Calculated properties

SrAlO(BO3) (Pccn)
functional: r²SCAN
electronic permittivity by r2SCAN: 2.68

Li7O2I3 (I4/mmm)
functional: r²SCAN
electronic permittivity by r2SCAN: 3.81